First-principles data

Calculations on alpha-calcium fluoride ((111) biaxial strain, ε∥ = +1%, ε⊥ = 0) with HSE06@PBE yield a computed smallest direct gap of 10.01 eV. In experiments on unstrained CaF2 (fluorite, Fm-3m), the smallest direct gap is 11.7 eV (single crystal, Γ15-Γ1 interband transition, above exciton peak, reflection spectra).